With r²SCAN shifted to the HSE06 gap, we obtain for PmScS3 in Pnma a long-wavelength limit of the optical refractive index n∞ of 2.60, a clamped-ion dielectric permittivity ε(∞) of 6.78, a refractive index at a wavelength of 589 nm of 2.80, a static electronic birefringence of 0.068, a birefringence at 589 nm of 0.093 and an Abbe coefficient of 10.
With r²SCAN+U+rVV10 shifted to the HSE06 gap, we obtain for SnV3Cl8 in R-3m a long-wavelength limit of the optical refractive index n∞ of 1.95, a clamped-ion dielectric permittivity ε(∞) of 3.79, a refractive index at a wavelength of 589 nm of 2.00, a static electronic birefringence of 0.093, a birefringence at 589 nm of 0.102 and an Abbe coefficient of 24.
With r²SCAN+U shifted to the HSE06 gap, we obtain for Sr16Mn8O29 in P1 a long-wavelength limit of the optical refractive index n∞ of 2.09, a clamped-ion dielectric permittivity ε(∞) of 4.37, a refractive index at a wavelength of 589 nm of 2.20, a static electronic birefringence of 0.025, a birefringence at 589 nm of 0.053 and a lowest photon energy with direct absorption coefficient α_dir ≥ 1 μm⁻¹ of 2.70 eV.
Calculations on Ca3BiI3 in Pm-3m with r²SCAN+rVV10 shifted to the HSE06 gap yield a long-wavelength limit of the optical refractive index n∞ of 2.36, a clamped-ion dielectric permittivity ε(∞) of 5.56, a refractive index at a wavelength of 589 nm of 2.79, a lowest photon energy with direct absorption coefficient α_dir ≥ 1 μm⁻¹ of 2.00 eV, a calculated absorption edge offset above Eg of 0.01 eV and a lowest photon energy with direct absorption coefficient α_dir ≥ 10 μm⁻¹ of 2.53 eV.
Calculations on Li2SrNiH8 in P-3m1 with r²SCAN shifted to the HSE06 gap yield a long-wavelength limit of the optical refractive index n∞ of 2.00, a clamped-ion dielectric permittivity ε(∞) of 3.99, a refractive index at a wavelength of 589 nm of 2.09, a static electronic birefringence of 0.031, a birefringence at 589 nm of 0.007 and a lowest photon energy with direct absorption coefficient α_dir ≥ 1 μm⁻¹ of 3.03 eV.
Calculations on Sr3In2(SeO3)6 in R-3c with r²SCAN shifted to the HSE06 gap yield a long-wavelength limit of the optical refractive index n∞ of 1.78, a clamped-ion dielectric permittivity ε(∞) of 3.18, a refractive index at a wavelength of 589 nm of 1.81, a static electronic birefringence of 0.109, a birefringence at 589 nm of 0.117 and an Abbe coefficient of 39.
With r²SCAN+rVV10 shifted to the HSE06 gap, we obtain for C9H6N2OS2 in P-1 a long-wavelength limit of the optical refractive index n∞ of 2.09, a clamped-ion dielectric permittivity ε(∞) of 4.39, a refractive index at a wavelength of 589 nm of 2.38, a static electronic birefringence of 0.917, a birefringence at 589 nm of 1.452 and a lowest photon energy with direct absorption coefficient α_dir ≥ 1 μm⁻¹ of 2.63 eV.
With r²SCAN+U shifted to the HSE06 gap, we obtain for Rb2MnF6 (rubidium hexafluoromanganate(IV)) in P63mc a long-wavelength limit of the optical refractive index n∞ of 1.54, a clamped-ion dielectric permittivity ε(∞) of 2.37, a refractive index at a wavelength of 589 nm of 1.56, a static electronic birefringence of 0.007, a birefringence at 589 nm of 0.008 and an Abbe coefficient of 46. In the lab, it shows a refractive index of 1.5 (hexagonal, K2MnF6 type, approximate, mean of weakly birefringent crystal).
Calculations on RbNaCoBr4 in P21/m with r²SCAN+U+rVV10 shifted to the HSE06 gap yield a long-wavelength limit of the optical refractive index n∞ of 1.72, a clamped-ion dielectric permittivity ε(∞) of 2.98, a refractive index at a wavelength of 589 nm of 1.76, a static electronic birefringence of 0.012, a birefringence at 589 nm of 0.012 and an Abbe coefficient of 31.
With r²SCAN shifted to the HSE06 gap + spin-orbit coupling, we obtain for Rb2NaBiF6 in Fm-3m a long-wavelength limit of the optical refractive index n∞ of 1.55, a clamped-ion dielectric permittivity ε(∞) of 2.41, a refractive index at a wavelength of 589 nm of 1.57, an Abbe coefficient of 38, a lowest photon energy with direct absorption coefficient α_dir ≥ 1 μm⁻¹ of 5.56 eV and a calculated absorption edge offset above Eg of 0.23 eV.
Calculations on SrGa2(P2O7)2 in P-1 with r²SCAN shifted to the HSE06 gap yield a long-wavelength limit of the optical refractive index n∞ of 1.64, a clamped-ion dielectric permittivity ε(∞) of 2.70, a refractive index at a wavelength of 589 nm of 1.66, a static electronic birefringence of 0.013, a birefringence at 589 nm of 0.014 and an Abbe coefficient of 81.
Calculations on Tl2SnAs2Se6 in P-3 with r²SCAN+rVV10 shifted to the HSE06 gap yield a long-wavelength limit of the optical refractive index n∞ of 3.15, a clamped-ion dielectric permittivity ε(∞) of 9.91, a refractive index at a wavelength of 589 nm of 3.29, a static electronic birefringence of 0.309, a birefringence at 589 nm of 0.723 and a lowest photon energy with direct absorption coefficient α_dir ≥ 1 μm⁻¹ of 1.39 eV.
With r²SCAN+U shifted to the HSE06 gap, we obtain for MnW3(PO4)6 in R3 a long-wavelength limit of the optical refractive index n∞ of 2.00, a clamped-ion dielectric permittivity ε(∞) of 4.01, a refractive index at a wavelength of 589 nm of 1.58, a static electronic birefringence of 0.022, a birefringence at 589 nm of 0.094 and a lowest photon energy with direct absorption coefficient α_dir ≥ 1 μm⁻¹ of 1.32 eV.
With r²SCAN shifted to the HSE06 gap, we obtain for Ag2SnF6 in P21/c a long-wavelength limit of the optical refractive index n∞ of 1.52, a clamped-ion dielectric permittivity ε(∞) of 2.31, a refractive index at a wavelength of 589 nm of 1.53, a static electronic birefringence of 0.004, a birefringence at 589 nm of 0.004 and an Abbe coefficient of 51.
With r²SCAN shifted to the HSE06 gap, we obtain for Cs2NaPrF6 in Fm-3m (remark: 4f levels left out) a long-wavelength limit of the optical refractive index n∞ of 1.50, a clamped-ion dielectric permittivity ε(∞) of 2.26, a refractive index at a wavelength of 589 nm of 1.51, an Abbe coefficient of 81, a lowest photon energy with direct absorption coefficient α_dir ≥ 1 μm⁻¹ of 8.92 eV and a calculated absorption edge offset above Eg of 0.05 eV.
Calculations on Ba5V2O4S8 in Cmce with r²SCAN shifted to the HSE06 gap yield a long-wavelength limit of the optical refractive index n∞ of 2.23, a clamped-ion dielectric permittivity ε(∞) of 4.98, a refractive index at a wavelength of 589 nm of 2.42, a static electronic birefringence of 0.309, a birefringence at 589 nm of 0.456 and a lowest photon energy with direct absorption coefficient α_dir ≥ 1 μm⁻¹ of 2.29 eV.
With r²SCAN shifted to the HSE06 gap, we obtain for CsTl2ZnF5 in I4/mcm a long-wavelength limit of the optical refractive index n∞ of 1.75, a clamped-ion dielectric permittivity ε(∞) of 3.07, a refractive index at a wavelength of 589 nm of 1.79, a static electronic birefringence of 0.025, a birefringence at 589 nm of 0.031 and an Abbe coefficient of 30.
With r²SCAN+rVV10 shifted to the HSE06 gap, we obtain for ordered Mg0.2Cd0.8S in I-4 a long-wavelength limit of the optical refractive index n∞ of 2.22, a clamped-ion dielectric permittivity ε(∞) of 4.94, a refractive index at a wavelength of 589 nm of 2.35, a static electronic birefringence of 0.001, a birefringence at 589 nm of 0.000 and a lowest photon energy with direct absorption coefficient α_dir ≥ 1 μm⁻¹ of 2.60 eV.
With r²SCAN+U shifted to the HSE06 gap, we obtain for Mn3OF5 in P-1 a long-wavelength limit of the optical refractive index n∞ of 1.96, a clamped-ion dielectric permittivity ε(∞) of 3.83, a refractive index at a wavelength of 589 nm of 2.24, a static electronic birefringence of 0.627, a birefringence at 589 nm of 2.504 and a lowest photon energy with direct absorption coefficient α_dir ≥ 1 μm⁻¹ of 1.77 eV.
Calculations on C12H8Br2MnN4 in Pnnm with r²SCAN+rVV10 shifted to the HSE06 gap yield a long-wavelength limit of the optical refractive index n∞ of 1.78, a clamped-ion dielectric permittivity ε(∞) of 3.15, a refractive index at a wavelength of 589 nm of 1.83, a static electronic birefringence of 0.319, a birefringence at 589 nm of 0.361 and an Abbe coefficient of 17.
With r²SCAN shifted to the HSE06 gap + spin-orbit coupling, we obtain for AgBiS2 (silver bismuth sulfide) in R-3m a long-wavelength limit of the optical refractive index n∞ of 4.09, a clamped-ion dielectric permittivity ε(∞) of 16.7, a refractive index at a wavelength of 589 nm of 5.05, a static electronic birefringence of 0.263, a birefringence at 589 nm of 0.340 and a lowest photon energy with direct absorption coefficient α_dir ≥ 1 μm⁻¹ of 1.37 eV.
Calculations on MgCoCl4·8H2O in P-1 with r²SCAN+U+rVV10 shifted to the HSE06 gap yield a long-wavelength limit of the optical refractive index n∞ of 1.59, a clamped-ion dielectric permittivity ε(∞) of 2.53, a refractive index at a wavelength of 589 nm of 1.61, a static electronic birefringence of 0.051, a birefringence at 589 nm of 0.053 and an Abbe coefficient of 54.
With r²SCAN+rVV10 shifted to the HSE06 gap, we obtain for CsDyZnS3 in Cmcm a long-wavelength limit of the optical refractive index n∞ of 2.17, a clamped-ion dielectric permittivity ε(∞) of 4.70, a refractive index at a wavelength of 589 nm of 2.25, a static electronic birefringence of 0.098, a birefringence at 589 nm of 0.117 and an Abbe coefficient of 18.
With r²SCAN+rVV10 shifted to the HSE06 gap, we obtain for C14H9IN2 in P-1 a long-wavelength limit of the optical refractive index n∞ of 1.97, a clamped-ion dielectric permittivity ε(∞) of 3.90, a refractive index at a wavelength of 589 nm of 2.13, a static electronic birefringence of 0.700, a birefringence at 589 nm of 0.977 and a lowest photon energy with direct absorption coefficient α_dir ≥ 1 μm⁻¹ of 2.89 eV.